Simulation summary

## Ga₇P₂As₃Sb₂ (space group P1), Be replacing Ga (site 7 of 7), 1/14 substitution
r²SCAN results
energy of substitution: 0.53 eV

## Mo3Ir (space group Pm-3n), Pd substituting for Mo, 1 in 24
HSE06 results
remark: doubtful: the cells may differ in a second way, such as a distortion that only some of them made, so their differences needn't come from the stated change
energy of substitution: -0.40 eV